With r²SCAN, we obtain for tetragonal Mg2NiPt [I4/mmm, no. 139] a reflectance (λ = 450 nm) of 58 %, a reflectance (λ = 550 nm) of 60 %, a reflectance (λ = 633 nm) of 63 % and a reflectance (λ = 650 nm) of 64 %.

With r²SCAN, we obtain for tetragonal Al2RhV [P4/mmm, no. 123] a reflectance (λ = 450 nm) of 52 %, a reflectance (λ = 550 nm) of 52 %, a reflectance (λ = 633 nm) of 58 % and a reflectance (λ = 650 nm) of 59 %.

With r²SCAN+rVV10, we obtain for rhombohedral AsS3Te3Y8 [R-3m, no. 166] a reflectance (λ = 450 nm) of 27 %, a reflectance (λ = 550 nm) of 38 %, a reflectance (λ = 633 nm) of 45 % and a reflectance (λ = 650 nm) of 46 %.

With r²SCAN, we obtain for MgNi2Si2 [I4/mmm] a reflectance (λ = 450 nm) of 41 %, a reflectance (λ = 550 nm) of 62 %, a reflectance (λ = 633 nm) of 67 % and a reflectance (λ = 650 nm) of 68 %.

With r²SCAN, we obtain for tetragonal HfP5Y4 [I4/mmm, no. 139] a reflectance (λ = 450 nm) of 35 %, a reflectance (λ = 550 nm) of 37 %, a reflectance (λ = 633 nm) of 37 % and a reflectance (λ = 650 nm) of 36 %.

Calculations on cubic AsBi3Ga4 [P-43m, no. 215] with r²SCAN+rVV10 yield a reflectance (λ = 450 nm) of 40 %, a reflectance (λ = 550 nm) of 40 %, a reflectance (λ = 633 nm) of 40 % and a reflectance (λ = 650 nm) of 40 %.

Calculations on tetragonal AgLaNiSn2 [P4/nmm, no. 129] with r²SCAN yield a reflectance (λ = 450 nm) of 42 %, a reflectance (λ = 550 nm) of 48 %, a reflectance (λ = 633 nm) of 47 % and a reflectance (λ = 650 nm) of 48 %.

With r²SCAN, we obtain for monoclinic Ag5Mg6Zn [P2/m, no. 10] a reflectance (λ = 450 nm) of 84 %, a reflectance (λ = 550 nm) of 83 %, a reflectance (λ = 633 nm) of 77 % and a reflectance (λ = 650 nm) of 76 %.